Crystal	Space group	Case	Method	Remark	Density of states within about 0.2 eV of the Fermi level [states/eV per atom]
MnPd2In	Fm-3m	(110) surface, 4.5 Å film	hybrid DFT (HSE06)	doubtful	0.353